Task: estimate the transition-state theory on r²SCAN+rVV10 result for the reaction Ru(tmm)(CO)3 → Ru(tmm)(CO)2* + CO* (Ru(tmm)(CO)3 = tricarbonyl(trimethylenemethane)ruthenium) at a full inhibitor layer of trichloro(propyl)silane (bound by Si(nPr)Cl3 → SiC3H7Cl* + 2 Cl*; 1.3 per nm²), less one molecule per cell, on bare Ru(0001) (1.57 nm² cell, gas at 10 Pa) (remark: not checked against measurements; the inhibitors move aside, over an unknown barrier; the product can fall back, so it assumes a further step that takes 1 s; with estimated vibrations).
Answer: log10 of the site-normalised net rate (s⁻¹) at 150 °C, parallel reactions not considered 1.6, log10 of the site-normalised net rate (s⁻¹) at 250 °C, parallel reactions not considered 1.3 and log10 of the site-normalised net rate (s⁻¹) at 350 °C, parallel reactions not considered 1.1

Q: What does transition-state theory on HSE06-D3(BJ)//r²SCAN+rVV10 give for the reaction O-H* + HfCp(NMe2)3 → O-Hf(C5H5)(NMe2)2* + HNMe2 (HfCp(NMe2)3 = (cyclopentadienyl)tris(dimethylamido)hafnium) at a full inhibitor layer of 2,2,6,6-tetramethyl-3,5-heptanedione (enol) (bound by Hthd + OH* → C11H19O2* + H2O; 1.7 per nm²), less one molecule per cell, on amorphous HfO₂ surface with an OH density of 6.7 nm⁻² (surface cell area 1.19 nm², p = 10 Pa) (remark: not checked against measurements; one patch of a glass that a learned potential made; with estimated vibrations)?
A: The log10 of the site-normalised net rate (s⁻¹) at 150 °C, parallel reactions not considered is 4.1, the log10 of the site-normalised net rate (s⁻¹) at 250 °C, parallel reactions not considered is 4.1 and the log10 of the site-normalised net rate (s⁻¹) at 350 °C, parallel reactions not considered is 3.8.

Q: What does transition-state theory on rev-vdW-DF2//r²SCAN+rVV10 give for the reaction O-[C5H13O2Si]* + HfCl4 → O-HfCl3* + [C5H13O2Si]Cl at a full inhibitor layer of trimethoxy(propyl)silane (bound by Si(nPr)(OMe)3 + H* → SiC5H13O2* + CH4O; 2.8 per nm²), less one molecule per cell, on amorphous SiO₂ surface with an OH density of 4.1 nm⁻² (surface cell area 1.45 nm², p = 10 Pa) (remark: not checked against measurements; an unconfirmed saddle; one patch of a glass that a learned potential made; the separated products may be too high; the slab has a lower form; with estimated vibrations)?
A: The log10 of the site-normalised net rate (s⁻¹) at 150 °C, parallel reactions not considered is -13.2, the log10 of the site-normalised net rate (s⁻¹) at 250 °C, parallel reactions not considered is -10.8 and the log10 of the site-normalised net rate (s⁻¹) at 350 °C, parallel reactions not considered is -9.1.

Task: estimate the transition-state theory on optB88-vdW//r²SCAN+rVV10 result for the reaction O-H* + MoOCl4 → O-MoOCl3* + HCl at a full inhibitor layer of acetylacetone (enol) (bound by Hacac + OH* → C5H7O2* + H2O; 3.6 per nm²) on amorphous Al₂O₃ surface with an OH density of 7.2 nm⁻² (surface cell area 1.11 nm², p = 10 Pa) (remark: not checked against measurements; a product has no bond to the surface, and might desorb; from a constrained structure, not a true saddle; one patch of a glass that a learned potential made; the adsorbed precursor is ionized, so this holds only at about one per cell; the slab has a lower form; with estimated vibrations).
Answer: log10 of the site-normalised net rate (s⁻¹) at 250 °C, parallel reactions not considered -10.3, log10 of the site-normalised net rate (s⁻¹) at 400 °C, parallel reactions not considered -8.1 and log10 of the site-normalised net rate (s⁻¹) at 550 °C, parallel reactions not considered -6.7

Q: What does transition-state theory on optB88-vdW//r²SCAN+rVV10 give for the reaction Mo(MeCp)(CO)2(NO) → O* + C8H7MoNO2* (Mo(MeCp)(CO)2(NO) = dicarbonyl(methylcyclopentadienyl)(nitrosyl)molybdenum) at a full inhibitor layer of butanethiol (bound by BuSH → C4H9* + S* + ½ H2; 2.7 per nm²) on bare W(110) (1.48 nm² cell, gas at 10 Pa) (remark: not checked against measurements; from a constrained structure, not a true saddle; its electronic state is in doubt; the inhibitors move aside, over an unknown barrier; the top may be a constrained point on the way into the layer; with estimated vibrations)?
A: The log10 of the site-normalised net rate (s⁻¹) at 150 °C, parallel reactions not considered is -1.6, the log10 of the site-normalised net rate (s⁻¹) at 250 °C, parallel reactions not considered is -1.7 and the log10 of the site-normalised net rate (s⁻¹) at 350 °C, parallel reactions not considered is -1.7.

Q: What does transition-state theory on optB88-vdW//r²SCAN+rVV10 give for the reaction O-[C3H9Si]* + HfCl4 → O-HfCl3* + [C3H9Si]Cl at a full inhibitor layer of (dimethylamino)trimethylsilane (bound by SiMe3(NMe2) + H* → SiC3H9* + C2H7N; 2.0 per nm²) on beta-Si₃N₄ (0001) with 6.0 OH and 6.0 NH groups per nm² (surface cell area 1.50 nm², p = 10 Pa) (remark: not checked against measurements; the slab has a lower form; with estimated vibrations)?
A: The log10 of the site-normalised net rate (s⁻¹) at 150 °C, parallel reactions not considered is -19.4, the log10 of the site-normalised net rate (s⁻¹) at 250 °C, parallel reactions not considered is -15.9 and the log10 of the site-normalised net rate (s⁻¹) at 350 °C, parallel reactions not considered is -13.5.

Task: estimate the transition-state theory on rev-vdW-DF2//r²SCAN+rVV10 result for the reaction [C6H6N]* + HfCpCl3 → Cl* + [C6H6N]Hf(C5H5)Cl2 (HfCpCl3 = trichloro(cyclopentadienyl)hafnium) at a full inhibitor layer of aniline (bound by aniline → C6H6N* + ½ H2; 5.4 per nm²), less one molecule per cell, on bare Cu(111) slab (surface cell area 1.48 nm², p = 10 Pa) (remark: not checked against measurements; a lower path may exist; with estimated vibrations).
Answer: log10 of the site-normalised net rate (s⁻¹) at 150 °C, parallel reactions not considered -29.6, log10 of the site-normalised net rate (s⁻¹) at 250 °C, parallel reactions not considered -24.2 and log10 of the site-normalised net rate (s⁻¹) at 350 °C, parallel reactions not considered -20.5

Q: What does transition-state theory on rev-vdW-DF2//r²SCAN+rVV10 give for the reaction [C2H3O2]* + TiCl4 → Cl* + [C2H3O2]TiCl3* at a full inhibitor layer of acetic acid (bound by AcOH + OH* → C2H3O2* + H2O; 4.1 per nm²), less one molecule per cell, on amorphous TiO₂ surface with an OH density of 4.1 nm⁻² (surface cell area 1.46 nm², p = 10 Pa) (remark: not checked against measurements; one patch of a glass that a learned potential made; the product can fall back, so it assumes a further step that takes 1 s; with estimated vibrations)?
A: The log10 of the site-normalised net rate (s⁻¹) at 150 °C, parallel reactions not considered is -6.2, the log10 of the site-normalised net rate (s⁻¹) at 250 °C, parallel reactions not considered is -7.4 and the log10 of the site-normalised net rate (s⁻¹) at 350 °C, parallel reactions not considered is -8.4.

Task: estimate the transition-state theory on rev-vdW-DF2//r²SCAN+rVV10 result for the reaction O-H* + Hf(NMe2)4 → O-Hf(NMe2)3* + HNMe2 (Hf(NMe2)4 = tetrakis(dimethylamido)hafnium) at a full inhibitor layer of bis(dimethylamino)dimethylsilane (bound by SiMe2(NMe2)2 + H* → SiC4H12N* + C2H7N; 3.1 per nm²), less one molecule per cell, on amorphous Ta₂O₅ surface with an OH density of 4.7 nm⁻² (surface cell area 1.27 nm², p = 10 Pa) (remark: not checked against measurements; from a constrained structure, not a true saddle; one patch of a glass that a learned potential made; the slab has a lower form; with estimated vibrations).
Answer: log10 of the site-normalised net rate (s⁻¹) at 150 °C, parallel reactions not considered -5.3, log10 of the site-normalised net rate (s⁻¹) at 250 °C, parallel reactions not considered -5.6 and log10 of the site-normalised net rate (s⁻¹) at 350 °C, parallel reactions not considered -5.7

Q: What does transition-state theory on optB88-vdW//r²SCAN+rVV10 give for the reaction HfCpCl3 → C5H4Cl3Hf* + H* (by C-H scission; HfCpCl3 = trichloro(cyclopentadienyl)hafnium) on bare Pt(111) slab (surface cell area 1.07 nm², p = 10 Pa) (remark: r2SCAN+rVV10 missed its lab check on sticking probabilities; assumes that the H is carried off; its electronic state is in doubt; with estimated vibrations)?
A: The log10 of the site-normalised net rate (s⁻¹) at 150 °C, parallel reactions not considered is 3.8, the log10 of the site-normalised net rate (s⁻¹) at 250 °C, parallel reactions not considered is 4.0, the log10 of the site-normalised net rate (s⁻¹) at 350 °C, parallel reactions not considered is 3.6 and the log10 of the site-normalised net rate (s⁻¹) at 450 °C, parallel reactions not considered is 3.0.

Q: What does transition-state theory on optB88-vdW//r²SCAN+rVV10 give for the reaction Mo(NtBu)2(NMe2)2 → Mo(NtBu)2(NMe2)* + NMe2* (Mo(NtBu)2(NMe2)2 = bis(tert-butylimido)bis(dimethylamido)molybdenum) at a full inhibitor layer of acetic acid (bound by AcOH → C2H3O* + O* + ½ H2; 3.9 per nm²) on bare Mo(110) slab (surface cell area 1.54 nm², p = 10 Pa) (remark: not checked against measurements; from a constrained structure, not a true saddle; the product can fall back, so it assumes a further step that takes 1 s; with estimated vibrations)?
A: The log10 of the site-normalised net rate (s⁻¹) at 150 °C, parallel reactions not considered is -25.0, the log10 of the site-normalised net rate (s⁻¹) at 250 °C, parallel reactions not considered is -23.9 and the log10 of the site-normalised net rate (s⁻¹) at 350 °C, parallel reactions not considered is -23.2.

Q: What does transition-state theory on optB88-vdW//r²SCAN+rVV10 give for the reaction N-H* + Ru(acac)3 → N-Ru(acac)2* + Hacac (Ru(acac)3 = tris(acetylacetonato)ruthenium) on AlN(0001) with 75% of the surface Al atoms bearing NH₂ and 25% bearing NH₃ (surface cell area 1.00 nm², p = 10 Pa) (remark: r2SCAN+rVV10 missed its lab check on sticking probabilities; a higher saddle may lie on the way; crowded by its periodic images; the polar slab has an unscreened field)?
A: The log10 of the site-normalised net rate (s⁻¹) at 150 °C, parallel reactions not considered is -5.1, the log10 of the site-normalised net rate (s⁻¹) at 250 °C, parallel reactions not considered is -5.0, the log10 of the site-normalised net rate (s⁻¹) at 350 °C, parallel reactions not considered is -5.0 and the log10 of the site-normalised net rate (s⁻¹) at 450 °C, parallel reactions not considered is -4.9.

Q: What does transition-state theory on r²SCAN+rVV10 give for the reaction BuPO3H2 → O2P(OH)Bu* + H* (by O-H scission; BuPO3H2 = butylphosphonic acid) on clean (001) surface of C54-TiSi₂ (surface cell area 1.57 nm², p = 10 Pa) (remark: this method missed its lab check on sticking probabilities; assumes that the H is carried off; other bonds change too; the slab has a lower form)?
A: The log10 of the site-normalised net rate (s⁻¹) at 150 °C, parallel reactions not considered is 4.3, the log10 of the site-normalised net rate (s⁻¹) at 250 °C, parallel reactions not considered is 4.3, the log10 of the site-normalised net rate (s⁻¹) at 350 °C, parallel reactions not considered is 4.3 and the log10 of the site-normalised net rate (s⁻¹) at 450 °C, parallel reactions not considered is 4.2.

Task: estimate the transition-state theory on r²SCAN+rVV10 result for the reaction [CO2]H* + RuO4 → [CO2]ORuO2(OH)* at a full inhibitor layer of HCOOH (bound by HCOOH → CHO2* + ½ H2; 5.6 per nm²) on TiN (100), bare (surface cell area 1.78 nm², p = 10 Pa) (remark: not checked against measurements; its electronic state is in doubt; the adsorbed precursor is ionized, so this holds only at about one per cell; with estimated vibrations).
Answer: log10 of the site-normalised net rate (s⁻¹) at 150 °C, parallel reactions not considered 4.3, log10 of the site-normalised net rate (s⁻¹) at 250 °C, parallel reactions not considered 4.1 and log10 of the site-normalised net rate (s⁻¹) at 350 °C, parallel reactions not considered 3.6